Relaxed structures from a DFT study of MoO2Br2 adsorbed on Si-terminated tetragonal MoSi2(112) precovered with 6.5 CH3 per nm²

They can include metastable forms and reference structures, such as a clean host or a free molecule. Learned potentials proposed many of the starting structures, and made any amorphous part.

A slab (Br2C8H24Mo25O2Si60), relaxed in rev-vdW-DF2 with the first 48 atoms held:
121
Lattice="12.8556 0 0 -3.222 9.6417 0 0 0 27.5" pbc="T T F"
Si 3.178 3.18 6
Si 9.606 3.18 6
Si -0.039 6.394 6
Si 6.389 6.394 6
Si 3.172 9.608 6
Si 9.6 9.608 6
Si 5.609 2.397 6.673
Si 12.036 2.397 6.673
Si 2.392 5.611 6.673
Si 8.82 5.611 6.673
Si -0.825 8.825 6.673
Si 5.603 8.825 6.673
Mo 1.581 1.583 7.321
Mo 8.009 1.583 7.321
Mo 4.793 4.797 7.321
Mo 11.22 4.797 7.321
Mo 1.576 8.011 7.321
Mo 8.004 8.011 7.321
Si 3.982 0.769 7.968
Si 10.41 0.769 7.968
Si 0.765 3.983 7.968
Si 7.193 3.983 7.968
Si 3.977 7.197 7.968
Si 10.404 7.197 7.968
Si 3.196 3.199 8.641
Si 9.624 3.199 8.641
Si -0.02 6.413 8.641
Si 6.407 6.413 8.641
Si 3.191 9.627 8.641
Si 9.619 9.627 8.641
Mo 5.597 2.385 9.289
Mo 12.024 2.385 9.289
Mo 2.38 5.599 9.289
Mo 8.808 5.599 9.289
Mo -0.836 8.813 9.289
Mo 5.591 8.813 9.289
Si 1.57 1.571 9.937
Si 7.997 1.571 9.937
Si 4.781 4.785 9.937
Si 11.209 4.785 9.937
Si 1.564 7.999 9.937
Si 7.992 7.999 9.937
Si 4 0.787 10.609
Si 10.428 0.787 10.609
Si 0.784 4.001 10.609
Si 7.212 4.001 10.609
Si 3.995 7.215 10.609
Si 10.423 7.215 10.609
Mo -0.039 6.413 11.219
Mo 9.597 9.624 11.209
Mo 3.196 3.186 11.265
Mo 9.639 3.189 11.288
Mo 6.41 6.423 11.292
Mo 3.208 9.624 11.256
Si 5.633 2.38 11.833
Si 12.044 2.406 11.949
Si 2.34 5.614 11.927
Si 8.845 5.614 11.912
Si -0.886 8.818 11.939
Si 5.601 8.854 11.893
Si 4.779 4.823 12.536
Si 1.663 1.544 12.642
Si 8.078 8.108 12.621
Si 8.035 1.591 12.693
Si -1.552 4.827 12.712
Si 1.543 7.971 12.711
Mo 4.064 0.766 13.11
Mo 0.808 4.033 13.122
Mo 7.191 4.018 13.123
Mo 10.445 0.798 13.224
Mo 3.967 7.168 13.15
Mo 10.404 7.216 13.176
Si 3.452 3.092 13.83
Si 9.581 3.407 13.817
Si 6.307 6.764 13.83
Si 3.194 9.521 13.799
Si 0.013 1.778 14.37
Si 5.724 2.297 14.37
Si -0.256 6.085 14.415
Si -0.484 8.543 14.46
Si 9.317 9.063 14.535
Si 5.535 8.937 14.572
O 7.261 5.591 14.683
Si 9.101 5.641 14.784
Si 2.458 5.916 14.757
Mo 5.141 4.717 14.989
O 2.927 4.189 15.087
H 10.265 1.161 15.248
C 9.976 2.261 15.293
H 9.02 2.242 15.84
H 10.745 2.722 15.923
H -1.452 4.751 16.132
C 0.396 2.231 16.206
H 1.383 2.719 16.225
C -0.656 5.501 16.199
C -0.414 9.066 16.297
H 2.359 0.422 16.389
H 8.072 7.949 16.4
C 8.809 8.768 16.356
C 5.27 9.22 16.436
C 2.183 6.561 16.523
H 8.035 0.565 16.602
H -0.319 2.934 16.649
H 1.226 7.078 16.633
H 0.642 9.166 16.592
Br 5.829 2.515 16.722
H 0.215 5.023 16.659
C 9.083 5.363 16.678
H 2.989 7.27 16.74
H 11.578 0.008 16.831
H 0.436 1.338 16.844
H 4.583 8.454 16.811
H -0.999 6.306 16.863
H 9.39 4.349 16.97
H 8.047 5.512 17.016
H -0.92 8.38 16.993
H 9.679 8.464 16.957
H 6.198 9.149 17.019
H 9.732 6.076 17.199
H 2.244 5.748 17.261
Br 5.301 5.897 17.26

A slab (Br2C8H24Mo25O2Si60), relaxed in rev-vdW-DF2 with the first 48 atoms held:
121
Lattice="12.8556 0 0 -3.222 9.6417 0 0 0 27.5" pbc="T T F"
Si 3.178 3.18 6
Si 9.606 3.18 6
Si -0.039 6.394 6
Si 6.389 6.394 6
Si 3.172 9.608 6
Si 9.6 9.608 6
Si 5.609 2.397 6.673
Si 12.036 2.397 6.673
Si 2.392 5.611 6.673
Si 8.82 5.611 6.673
Si -0.825 8.825 6.673
Si 5.603 8.825 6.673
Mo 1.581 1.583 7.321
Mo 8.009 1.583 7.321
Mo 4.793 4.797 7.321
Mo 11.22 4.797 7.321
Mo 1.576 8.011 7.321
Mo 8.004 8.011 7.321
Si 3.982 0.769 7.968
Si 10.41 0.769 7.968
Si 0.765 3.983 7.968
Si 7.193 3.983 7.968
Si 3.977 7.197 7.968
Si 10.404 7.197 7.968
Si 3.196 3.199 8.641
Si 9.624 3.199 8.641
Si -0.02 6.413 8.641
Si 6.407 6.413 8.641
Si 3.191 9.627 8.641
Si 9.619 9.627 8.641
Mo 5.597 2.385 9.289
Mo 12.024 2.385 9.289
Mo 2.38 5.599 9.289
Mo 8.808 5.599 9.289
Mo -0.836 8.813 9.289
Mo 5.591 8.813 9.289
Si 1.57 1.571 9.937
Si 7.997 1.571 9.937
Si 4.781 4.785 9.937
Si 11.209 4.785 9.937
Si 1.564 7.999 9.937
Si 7.992 7.999 9.937
Si 4 0.787 10.609
Si 10.428 0.787 10.609
Si 0.784 4.001 10.609
Si 7.212 4.001 10.609
Si 3.995 7.215 10.609
Si 10.423 7.215 10.609
Mo -0.039 6.407 11.216
Mo 9.608 9.616 11.207
Mo 3.195 3.187 11.262
Mo 9.63 3.203 11.282
Mo 6.4 6.41 11.273
Mo 3.194 9.634 11.263
Si 5.619 2.387 11.842
Si 2.341 5.637 11.93
Si 8.844 5.626 11.906
Si -0.864 8.805 11.93
Si 5.588 8.867 11.874
Si 12.06 2.361 12.026
Si 1.635 1.538 12.506
Si 4.756 4.808 12.554
Si 8.118 8.119 12.635
Si 8 1.6 12.723
Si -1.549 4.845 12.668
Si 1.515 7.946 12.787
Mo 4.032 0.798 13.128
Mo 0.851 4.011 13.127
Mo 10.386 0.772 13.169
Mo 7.201 4.062 13.164
Mo 3.984 7.169 13.173
Mo 10.415 7.232 13.184
Si 9.55 3.327 13.777
Si 6.327 6.953 13.781
Si 3.131 9.533 13.808
Si 3.171 3.112 13.963
Si 5.585 2.391 14.362
Si -0.29 6.026 14.431
Si 9.435 9.399 14.418
Si -0.499 8.525 14.473
O 7.214 5.727 14.64
Si 5.392 9.105 14.601
Si 0.676 2.098 14.738
Si 9.038 5.678 14.742
Si 2.444 5.752 14.769
Mo 5.225 4.758 14.995
H 10.611 1.241 15.128
C 10.299 2.342 15.212
O 3.245 4.207 15.348
H 11.205 2.842 15.581
H 9.529 2.333 15.999
H -1.243 4.598 16.191
C -0.726 5.563 16.237
H 8.154 8.156 16.185
C 8.912 8.955 16.224
C -0.335 8.975 16.322
H 2.31 0.247 16.503
C 2.219 6.585 16.463
H 1.33 7.216 16.518
H 0.716 9.218 16.538
C 5.278 9.364 16.478
C 0.975 2.262 16.626
C 8.976 5.195 16.585
H 3.101 7.213 16.63
H 8.232 0.771 16.671
Br 5.857 2.513 16.724
H -1.388 6.282 16.735
H 11.699 0.158 16.781
H 2.027 2.515 16.827
H 8.045 4.636 16.759
H 9.773 8.575 16.795
H 9.824 4.6 16.934
H 0.168 5.421 16.853
H 4.492 8.727 16.902
H 0.373 3.119 16.966
H -0.682 8.199 17.02
H 6.219 9.126 16.99
H 0.69 1.381 17.214
Br 5.414 5.989 17.238
H 8.928 6.113 17.192
H 2.191 5.833 17.266

A slab (Br2C8H24Mo25O2Si60), relaxed in rev-vdW-DF2 with the first 48 atoms held:
121
Lattice="12.8556 0 0 -3.222 9.6417 0 0 0 27.5" pbc="T T F"
Si 3.178 3.18 6
Si 9.606 3.18 6
Si -0.039 6.394 6
Si 6.389 6.394 6
Si 3.172 9.608 6
Si 9.6 9.608 6
Si 5.609 2.397 6.673
Si 12.036 2.397 6.673
Si 2.392 5.611 6.673
Si 8.82 5.611 6.673
Si -0.825 8.825 6.673
Si 5.603 8.825 6.673
Mo 1.581 1.583 7.321
Mo 8.009 1.583 7.321
Mo 4.793 4.797 7.321
Mo 11.22 4.797 7.321
Mo 1.576 8.011 7.321
Mo 8.004 8.011 7.321
Si 3.982 0.769 7.968
Si 10.41 0.769 7.968
Si 0.765 3.983 7.968
Si 7.193 3.983 7.968
Si 3.977 7.197 7.968
Si 10.404 7.197 7.968
Si 3.196 3.199 8.641
Si 9.624 3.199 8.641
Si -0.02 6.413 8.641
Si 6.407 6.413 8.641
Si 3.191 9.627 8.641
Si 9.619 9.627 8.641
Mo 5.597 2.385 9.289
Mo 12.024 2.385 9.289
Mo 2.38 5.599 9.289
Mo 8.808 5.599 9.289
Mo -0.836 8.813 9.289
Mo 5.591 8.813 9.289
Si 1.57 1.571 9.937
Si 7.997 1.571 9.937
Si 4.781 4.785 9.937
Si 11.209 4.785 9.937
Si 1.564 7.999 9.937
Si 7.992 7.999 9.937
Si 4 0.787 10.609
Si 10.428 0.787 10.609
Si 0.784 4.001 10.609
Si 7.212 4.001 10.609
Si 3.995 7.215 10.609
Si 10.423 7.215 10.609
Mo -0.035 6.412 11.229
Mo 9.608 9.613 11.218
Mo 3.187 3.181 11.253
Mo 9.63 3.206 11.303
Mo 6.402 6.41 11.277
Mo 3.19 9.631 11.27
Si 5.614 2.395 11.84
Si 8.825 5.641 11.91
Si -0.839 8.772 11.943
Si 5.593 8.864 11.879
Si 12.046 2.345 11.991
Si 2.326 5.62 11.955
Si 1.623 1.558 12.493
Si -1.594 4.806 12.551
Si 4.743 4.798 12.563
Si 1.575 8.023 12.599
Si 8.118 8.107 12.645
Si 7.999 1.598 12.742
Mo 4.013 0.809 13.136
Mo 7.183 4.052 13.148
Mo 10.404 0.762 13.18
Mo 0.812 4.005 13.158
Mo -2.413 7.23 13.224
Mo 3.981 7.158 13.162
Si 9.534 3.384 13.824
Si 6.314 6.914 13.788
Si 3.1 9.51 13.825
Si 3.186 3.118 13.97
Si 5.604 2.382 14.361
Si -0.602 5.717 14.508
Si -0.926 9.028 14.51
Si 9.344 9.384 14.494
Si 5.385 9.079 14.596
Si 2.427 5.646 14.734
O 7.196 5.691 14.655
Si 0.559 2.09 14.759
Si 9.035 5.688 14.793
Mo 5.195 4.745 15.005
H 10.464 1.232 15.195
C 10.191 2.334 15.262
O 3.223 4.151 15.403
H 11.072 2.82 15.699
H 9.367 2.339 15.993
H 8.065 8.141 16.248
C 2.03 6.582 16.334
H 1.062 7.085 16.28
C 8.835 8.927 16.293
C -0.776 5.366 16.381
C -0.49 9.111 16.366
H 11.284 4.631 16.547
H 2.808 7.34 16.488
H 0.582 8.885 16.456
C 5.236 9.329 16.474
H 2.623 0.506 16.707
H 8.181 0.733 16.669
C 0.777 2.222 16.656
Br 5.951 2.598 16.718
C 8.957 5.428 16.684
H 11.628 0.14 16.839
H 0.157 4.945 16.767
H 1.689 2.799 16.876
H 9.677 8.535 16.88
H 4.442 8.684 16.87
H -0.075 2.798 17.05
H 9.184 4.397 16.995
H 7.929 5.652 17.004
H -1.027 6.263 16.961
H -1.062 8.447 17.03
H 6.162 9.09 17.013
H 0.804 1.264 17.186
H 2.033 5.904 17.199
Br 5.214 6.004 17.242
H 9.643 6.104 17.207

A slab (Br2C8H24Mo25O2Si60, net moment 0.2 μB), relaxed in rev-vdW-DF2 with the first 48 atoms held:
121
Lattice="12.8556 0 0 -3.222 9.6417 0 0 0 27.5" pbc="T T F"
Si 3.178 3.18 6
Si 9.606 3.18 6
Si -0.039 6.394 6
Si 6.389 6.394 6
Si 3.172 9.608 6
Si 9.6 9.608 6
Si 5.609 2.397 6.673
Si 12.036 2.397 6.673
Si 2.392 5.611 6.673
Si 8.82 5.611 6.673
Si -0.825 8.825 6.673
Si 5.603 8.825 6.673
Mo 1.581 1.583 7.321
Mo 8.009 1.583 7.321
Mo 4.793 4.797 7.321
Mo 11.22 4.797 7.321
Mo 1.576 8.011 7.321
Mo 8.004 8.011 7.321
Si 3.982 0.769 7.968
Si 10.41 0.769 7.968
Si 0.765 3.983 7.968
Si 7.193 3.983 7.968
Si 3.977 7.197 7.968
Si 10.404 7.197 7.968
Si 3.196 3.199 8.641
Si 9.624 3.199 8.641
Si -0.02 6.413 8.641
Si 6.407 6.413 8.641
Si 3.191 9.627 8.641
Si 9.619 9.627 8.641
Mo 5.597 2.385 9.289
Mo 12.024 2.385 9.289
Mo 2.38 5.599 9.289
Mo 8.808 5.599 9.289
Mo -0.836 8.813 9.289
Mo 5.591 8.813 9.289
Si 1.57 1.571 9.937
Si 7.997 1.571 9.937
Si 4.781 4.785 9.937
Si 11.209 4.785 9.937
Si 1.564 7.999 9.937
Si 7.992 7.999 9.937
Si 4 0.787 10.609
Si 10.428 0.787 10.609
Si 0.784 4.001 10.609
Si 7.212 4.001 10.609
Si 3.995 7.215 10.609
Si 10.423 7.215 10.609
Mo 3.188 9.636 11.239
Mo 9.607 9.62 11.209
Mo 3.205 3.206 11.258
Mo 9.627 3.2 11.263
Mo -0.025 6.404 11.256
Mo 6.426 6.411 11.296
Si 5.614 2.409 11.875
Si 12.042 2.366 11.905
Si 2.405 5.607 11.876
Si 5.614 8.84 11.879
Si -0.854 8.856 11.879
Si 8.817 5.613 12.001
Si -1.559 4.756 12.551
Si 7.991 1.577 12.727
Si 1.547 8.01 12.736
Si 8.079 8.077 12.711
Si 1.555 1.532 12.791
Si 4.756 4.791 12.755
Mo 4.001 0.793 13.117
Mo 0.82 3.992 13.124
Mo -2.354 7.235 13.131
Mo 3.973 7.242 13.098
Mo 10.419 0.817 13.15
Mo 7.188 3.959 13.157
Si 3.168 3.143 13.848
Si -0.016 6.358 13.829
Si 6.251 6.538 13.806
Si 3.132 9.588 13.803
Si 9.591 3.157 13.856
Si 9.416 9.275 14.419
Si -0.49 2.116 14.456
Si 5.675 2.322 14.483
Si 2.388 5.738 14.493
Si -0.73 8.856 14.485
Si 5.463 9.024 14.52
Si 10.232 5.36 14.712
H 7.351 4.449 15.148
C 6.969 5.527 15.249
H 7.818 6.067 15.692
H 6.159 5.447 15.992
C 8.954 8.901 16.248
C -0.456 2.43 16.339
H 8.606 7.859 16.311
C 5.821 2.296 16.378
C 2.402 5.768 16.393
C -0.438 8.766 16.367
C 5.361 8.975 16.427
H -0.241 3.489 16.53
H 0.645 8.645 16.53
C 10.479 5.256 16.599
H 8.155 9.555 16.615
H 6.879 2.15 16.651
H 2.224 6.802 16.732
H 2.49 0.081 16.828
H 8.731 0.342 16.844
H 5.223 1.478 16.803
H 0.362 1.846 16.784
H 11.454 2.155 16.828
H 5.48 3.244 16.821
H 1.633 5.111 16.822
H 3.389 5.455 16.768
H 6.146 8.323 16.841
H 4.383 8.591 16.754
H -1.316 5.406 16.854
H -0.971 7.94 16.859
H 9.821 9.006 16.916
H 10.145 4.302 17.027
H 9.914 6.079 17.065
O 2.687 2.511 17.249
Mo 2.963 2.91 18.884
O 4.198 4.074 18.995
Br 0.908 3.762 19.842
Br 3.589 0.897 20.068

A slab (C8H24Mo24Si60), relaxed in rev-vdW-DF2 with the first 48 atoms held:
116
Lattice="12.8556 0 0 -3.222 9.6417 0 0 0 27.5" pbc="T T F"
Si 3.178 3.18 6
Si 9.606 3.18 6
Si -0.039 6.394 6
Si 6.389 6.394 6
Si 3.172 9.608 6
Si 9.6 9.608 6
Si 5.609 2.397 6.673
Si 12.036 2.397 6.673
Si 2.392 5.611 6.673
Si 8.82 5.611 6.673
Si -0.825 8.825 6.673
Si 5.603 8.825 6.673
Mo 1.581 1.583 7.321
Mo 8.009 1.583 7.321
Mo 4.793 4.797 7.321
Mo 11.22 4.797 7.321
Mo 1.576 8.011 7.321
Mo 8.004 8.011 7.321
Si 3.982 0.769 7.968
Si 10.41 0.769 7.968
Si 0.765 3.983 7.968
Si 7.193 3.983 7.968
Si 3.977 7.197 7.968
Si 10.404 7.197 7.968
Si 3.196 3.199 8.641
Si 9.624 3.199 8.641
Si -0.02 6.413 8.641
Si 6.407 6.413 8.641
Si 3.191 9.627 8.641
Si 9.619 9.627 8.641
Mo 5.597 2.385 9.289
Mo 12.024 2.385 9.289
Mo 2.38 5.599 9.289
Mo 8.808 5.599 9.289
Mo -0.836 8.813 9.289
Mo 5.591 8.813 9.289
Si 1.57 1.571 9.937
Si 7.997 1.571 9.937
Si 4.781 4.785 9.937
Si 11.209 4.785 9.937
Si 1.564 7.999 9.937
Si 7.992 7.999 9.937
Si 4 0.787 10.609
Si 10.428 0.787 10.609
Si 0.784 4.001 10.609
Si 7.212 4.001 10.609
Si 3.995 7.215 10.609
Si 10.423 7.215 10.609
Mo -0.035 6.409 11.222
Mo 9.613 9.615 11.219
Mo 3.184 3.179 11.264
Mo 9.63 3.206 11.304
Mo 6.41 6.411 11.264
Mo 3.187 9.632 11.258
Si 5.61 2.405 11.855
Si 2.331 5.643 11.909
Si 8.812 5.635 11.885
Si -0.844 8.784 11.91
Si 5.622 8.827 11.884
Si 12.04 2.34 12.006
Si 1.637 1.55 12.499
Si -1.594 4.821 12.579
Si 1.581 8.016 12.629
Si 7.986 1.549 12.741
Si 4.773 4.816 12.712
Si 8.052 8.058 12.692
Mo 3.994 7.216 13.108
Mo 10.403 0.739 13.186
Mo 4.012 0.795 13.156
Mo 0.838 4.009 13.152
Mo 7.186 4.023 13.157
Mo -2.412 7.241 13.178
Si 3.21 3.166 13.822
Si 9.46 3.296 13.795
Si 6.377 6.424 13.833
Si 3.156 9.53 13.834
Si 5.709 2.35 14.324
Si -0.523 5.814 14.448
Si 9.39 9.438 14.428
Si 2.667 5.49 14.493
Si -0.807 8.816 14.454
Si 5.567 8.813 14.512
Si 8.687 5.826 14.563
Si 0.706 2.076 14.744
H 10.522 1.249 15.157
C 10.215 2.349 15.25
H 11.111 2.861 15.63
H 9.432 2.323 16.025
H 8.179 8.229 16.234
C -0.757 5.611 16.34
H 0.681 8.274 16.338
C -0.273 8.826 16.294
C 8.935 9.025 16.257
C 2.849 5.554 16.393
C 5.366 8.849 16.415
C 8.582 5.488 16.452
H 3.16 0.216 16.607
C 1.192 2.154 16.6
H -0.947 4.554 16.579
H 3.922 5.454 16.628
H 2.243 2.459 16.706
H 9.302 4.701 16.726
H 7.572 5.128 16.699
H -1.588 6.216 16.723
H 4.469 8.277 16.692
H 8.463 0.243 16.77
H 11.722 0.246 16.787
H 2.521 6.539 16.762
H 9.793 8.657 16.838
H 2.29 4.77 16.921
H 0.162 5.904 16.869
H 6.234 8.414 16.931
H -0.979 8.361 16.995
H 1.038 1.213 17.141
H 0.575 2.936 17.072
H 8.812 6.374 17.059
